r²SCAN+rVV10 run on BaPdBi2 (Cmcm) finished: interband ε2 (3 eV) = 9.6, interband ε2 (5 eV) = 7.3
r2SCAN run on Rb5SiO4(OH) (C2/m) finished: distance to the next valence band = 0.00 eV
r2SCAN run on YTiP (Pnma, orthorhombic) finished: volume = 19.0 Å³/atom
r²SCAN+U run on TlUBr4 (C2/c) finished: nearest neighbours (U–Br) = 3.03 Å, nearest neighbours (Tl–Br) = 3.38 Å
r2SCAN run on Y3Mg3ZnGa2 (P-62m, hexagonal) finished: states at the Fermi level per eV per atom of its element (Y 4d) = 0.60, states at the Fermi level per eV per atom of its element (Zn 3d) = 0.004, states at the Fermi level per eV per atom of its element (Ga 4s) = 0.005, states at the Fermi level per eV per atom of its element (Ga 4p) = 0.43
HSE06 run on Ruddlesden-Popper K3Cu2F7 finished: sizes of the largest moments within atomic spheres (Cu) = 0.84 μB
r²SCAN+rVV10 run on FrCeAuSe3 (Cmcm, orthorhombic) finished: nearest neighbours (Au–Se) = 2.56 Å, nearest neighbours (Ce–Se) = 2.87 Å, nearest neighbours (Fr–Se) = 3.66 Å
r²SCAN shifted to the HSE06 gap run on Sr3ZnTa2O9 (strontium zinc tantalate) (P-3m1, trigonal) finished: refractive index at long wavelengths = 2.00, electronic permittivity = 4.00, refractive index at 589 nm = 2.04, birefringence at long wavelengths = 0.013, birefringence at 589 nm = 0.014, Abbe number = 38